r2SCAN+D3(BJ)-ATM+SOC predicts that a neutral H interstitial in TiSn2PtS8 (space group P2/m) (24-atom cell, from the pure elements) has a formation energy of 0.2 eV. GGA-PBEsol gives a neutral Si-on-Ge antisite in Sc3Ni4Ge2Si2 (space group Immm) (33-atom cell, from the pure elements) a formation energy of -0.1 eV. HSE06 gives a neutral vacancy on the O sublattice (VO) (site 1 of 2) in Zr8CO3 (space group C2/m) (36-atom simulation cell, with respect to the elemental phases) (remark: doubtful: it includes the strain energy of another functional's geometry) a formation energy of 5.4 eV. GGA-PBEsol gives a neutral Si interstitial (Si_{i}) in Al3Co3Si (space group R-3m) (28-atom simulation cell, with respect to the elemental phases) a formation energy of -0.7 eV.